## CuAu-type NbIr, r²SCAN geometry
DFT (r2SCAN) results
remark: the lattice has imaginary phonons at 295 K in one or more functionals
ballistic conductance per area (across the (001) plane): 1.12 ×10¹⁵ S/m²
ballistic conductance per area (across the (100) plane): 1.19 ×10¹⁵ S/m²
ballistic conductance per area (across the (110) plane): 1.32 ×10¹⁵ S/m²
ballistic conductance per area (across the (101) plane): 1.28 ×10¹⁵ S/m²
ballistic conductance per area (across the (111) plane): 1.33 ×10¹⁵ S/m²

## hcp elemental cadmium in P6₃/mmc, r²SCAN geometry
DFT (r2SCAN) results
ballistic conductance per area (across the (0001) plane): 0.573 ×10¹⁵ S/m²
ballistic conductance per area (across the (10-10) plane): 0.571 ×10¹⁵ S/m²
ballistic conductance per area (across the (11-20) plane): 0.615 ×10¹⁵ S/m²
ballistic conductance per area (across the (10-11) plane): 0.599 ×10¹⁵ S/m²

## orthorhombic Sr₂Cu₂O₅ in Pbam, r²SCAN meta-GGA geometry, axes labelled b, a, c from longest to shortest
DFT (r2SCAN) results
remark: it has a gap, or nearly one, in some functional, so may be no metal
ballistic conductance per area (across the (111) plane): 0.174 ×10¹⁵ S/m²

## Ni5Ga3 in Cmmm, r2SCAN structure, axes c < a < b
hybrid DFT (HSE06) results
ballistic conductance per area (across the (111) plane): 0.569 ×10¹⁵ S/m²